## ZrCl4 adsorbed on GaN(10-10), with one F on each top Ga and one H on each top N, coverage 1.01 per nm², reacted: ZrFCl4 (with F from the surface, on F and Ga)
HSE06-D3//r²SCAN+rVV10 results
remark: not checked against measurements; other products may be lower
E_ads for reactive adsorption from the gas phase (negative if exothermic): -1.83 eV

## MFM capacitor at V = 0 (film: Pca21 Hf0.5Zr0.5O2 (001), both electrodes: W (110)), 8 cation planes thick, ordered alloy, bcc W strained to fit the film, single domain, polarization counted from cubic fluorite, with Si in place of all the outermost cations at its top interface
r²SCAN+rVV10 results
remark: not checked against measurements; an interface reacted
up-minus-down polarization difference in n-type SBH, averaged over both electrodes: -0.56 eV

## bilayer of a-ZrO2 on top of a-Al2O3, O atom (bonded to 3 Zr at 2.12 to 2.21 Å; 1.9 Å from the defect's centre; 3.3 Å into the amorphous ZrO2 from the interface) at an O vacancy (charge 0; 4.2 Å into the amorphous ZrO2 from the interface) in a stack
PBEsol ΔSCF on HSE06 geometries results
remark: atoms' shifts narrowly missed their lab check; one small model of the interface; includes a wider rearrangement of the stack
O 1s core-level shift with respect to the mean binding energy in the interior of a-ZrO2 without the defect: -0.56 eV
O 1s ΔBE (initial-state part, ref. mean BE inside a-ZrO2 without the defect): -0.34 eV
ΔBE(O 1s), final-state component, w.r.t. avg. BE inside defect-free a-ZrO2: -0.22 eV

## bimolecular gas-phase exchange GeCl4 + Ga(CH3)3 → GeCl3CH3 + Ga(CH3)2Cl
transition-state theory with Eckart tunneling on PBE0-D3(BJ)//ωB97X-D3(BJ) results
remark: not checked against measurements
log10 k at 100 °C (high-pressure limit, k in cm³ molecule⁻¹ s⁻¹): -25.4
log10 k at 200 °C (high-pressure limit, k in cm³ molecule⁻¹ s⁻¹): -23.2
log10 k at 300 °C (high-pressure limit, k in cm³ molecule⁻¹ s⁻¹): -21.7
log10 k at 400 °C (high-pressure limit, k in cm³ molecule⁻¹ s⁻¹): -20.6